## GeSiO4 in Cmmm, uniaxial strain ∥ [100]: +2%, transverse dimensions constant
GGA-PBEsol results
energy relative to the unstrained structure: 5.336 meV per atom
applied uniaxial stress (σ > 0 for tension): 10.27 GPa

## WMoTe4 in P-6m2, (0001) in-plane biaxial strain of +1.5%
rev-vdW-DF2 results
remark: doubtful
energy relative to the unstrained structure: 5.141 meV per atom

## SnSiGeAs4 in P2, -0.5% biaxial strain in the (001) plane
SevenNet-l3i5+D3(BJ) (machine-learned potential) results
energy relative to the unstrained structure: 0.268 meV per atom
⟨σ∥⟩ (tension positive): -0.357 GPa

## Ge3Si in P-6m2, -2% uniaxial strain along [0001]
PET-OMAD-S (machine-learned potential) results
energy relative to the unstrained structure: 3.745 meV per atom
applied uniaxial stress (σ > 0 for tension): -2.795 GPa

## InSn5 in F222, +1% biaxial strain in the (001) plane
PET-OMat-S (machine-learned potential) results
energy relative to the unstrained structure: 1.205 meV per atom
⟨σ∥⟩ (tension positive): 0.674 GPa

## Mg2ZnO3 in C2/m, biaxially strained by -3% in the (010) plane, cell otherwise fixed
PET-OMAD-S (machine-learned potential) results
energy relative to the unstrained structure: 24.09 meV per atom
⟨σ∥⟩ (tension positive): -14.21 GPa

## PbO, free-standing 2D crystal, +1.5% in-plane uniaxial strain perpendicular to the shortest lattice vector
PET-OMat-S (machine-learned potential) results
energy relative to the unstrained structure: 0.348 meV per atom
uniaxial stress as force per unit width (positive for tension): 0.133 N/m

## SnSiO4 in Cc, uniaxial strain ∥ [100]: -1.5%, transverse dimensions constant
SevenNet-0 (machine-learned potential) results
energy relative to the unstrained structure: 0.765 meV per atom
applied uniaxial stress (σ > 0 for tension): -0.731 GPa

## HfZrGe2O8 in I-4, (001) in-plane biaxial strain of -1.5%
MACE-MPA-0 (machine-learned potential) results
energy relative to the unstrained structure: 6.547 meV per atom
⟨σ∥⟩ (tension positive): -6.514 GPa

## FeCoNi2 in Pmm2, +2.4% biaxial strain in the (010) plane
PET-OMat-S (machine-learned potential) results
energy relative to the unstrained structure: 8.509 meV per atom
⟨σ∥⟩ (tension positive): 4.851 GPa

## 15R-ZnS in R3m, +1% uniaxial strain along [1-100], other dimensions held
GGA-PBE results
energy relative to the unstrained structure: 0.557 meV per atom
applied uniaxial stress (σ > 0 for tension): 1.143 GPa

## Al2PSb in P-4m2, [100] axis strained uniaxially by -1.2%
PBE+D3 results
energy relative to the unstrained structure: 1.129 meV per atom
applied uniaxial stress (σ > 0 for tension): -1.203 GPa